Calculated properties

Compound, Space group, Functional, min. optical phonon freq. at Γ (imag. as negative) [cm-1]
monoclinic indium monosulfide, "C2/m, #12", PET-MAD-S 1.6+D3(BJ) (machine-learned potential), 56.02